Computed values

We ran HISS on an interstitial O atom close to the interface of a-Al₂O₃ with bixbyite-type In₂O₃(001) (depth 2.7 Å in a-Al₂O₃ from interface 2, q = +2: 1 Al, 1 In and 1 O neighbours, q = -2: 2 Al and 2 In neighbours) (remark: one site in one model; shallow levels aren't counted; includes a wider rearrangement of the stack; the defect moves or rebonds away from this site; its depth differs with its charge) and found that its stable charge with the Fermi level at the VBM of bixbyite In2O3 is 2 e and its stable charge with the Fermi level at the CBM of bixbyite In2O3 is -2 e.